formula & symmetry & theory & remark & net magnetization [μB per atom] \\
\hline
α-gallium oxide & - & HSE06 & - & 0.00 \\
NiRh3Be16Al4 & P-43m & r²SCAN & - & 0.00 \\
TcIrSi$_3$ & Pna2$_1$ & r²SCAN & - & 0.00 \\
Sc2NbN3 & I4/mmm & r²SCAN & - & 0.00 \\
La$_6$YCd & Fm$\bar{3}$m & PBEsol & - & 0.00 \\
ZrTi$_3$N$_4$ & Cmmm & r²SCAN & - & 0.00 \\
V$_4$SiC$_2$ & Cmcm & r²SCAN & - & 0.00 \\
orthorhombic barium disilicide & - & HSE06 & - & 0.00 \\
full-Heusler Fe$_2$TiSi & - & r²SCAN & - & 0.00 \\
Ga$_4$SnSb$_2$Te & I$\bar{4}$2m & r²SCAN+rVV10 & - & 0.00 \\
VMn$_5$Al$_2$Si$_{10}$ & C2 & r²SCAN & - & 0.00 \\
Be$_2$Mn$_2$Al$_3$Rh$_5$Se$_{16}$ & P2 & r²SCAN & - & 0.00 \\
CrSiS$_3$ & C2/m & r²SCAN+rVV10 & - & 0.00 \\
InAlP$_2$ & Pmn2$_1$ & r²SCAN & - & 0.00 \\
PtCu3 & Pm-3m & r²SCAN & - & 0.00 \\
Sc2O3 & Pbcn & r²SCAN & - & 0.00 \\
rocksalt mercury selenide & Fm$\bar{3}$m & r²SCAN+rVV10 & - & 0.00 \\
Sc$_2$NF$_2$ & P$\bar{3}$m1 & r²SCAN & - & 0.00 \\
Y2SnTe7 & I4/mmm & optB86b-vdW & - & 0.00 \\
Po$_2$Te & C2/m & r²SCAN & - & 0.00 \\
YZr$_2$N$_3$ & I4/mmm & r²SCAN & - & 0.00 \\
zinc sulfide (ZnS) & Pnma & r²SCAN+D4 & - & 0.00 \\
Ag$_6$GeO$_4$(SO$_4$) & I4$_1$/amd & r²SCAN+rVV10 & - & 0.00 \\
C$_{14}$H$_3$F$_4$ & P$\bar{6}$ & r²SCAN & - & 0.00 \\
Pt$_4$SeS$_3$ & P$\bar{4}$m2 & r²SCAN & - & 0.00 \\
FeCoB$_2$ & Pmmn & r²SCAN & - & 0.54 \\
NaInCl2 & R-3m & r²SCAN+rVV10 & - & 0.00 \\
Ca2YC6 & I4/mmm & PBEsol & - & 0.00 \\
PbBiFeTiO$_6$ & R3 & r²SCAN+U & - & 0.00 \\
Rb8AuIn11 & P63/m & r²SCAN & - & 0.00 \\
Sr₃NdGe₄O₁₂ & #206 & r²SCAN+rVV10 & 4f moments left out & 0.00 \\
GaAlP$_2$ & Cm & r²SCAN & - & 0.00 \\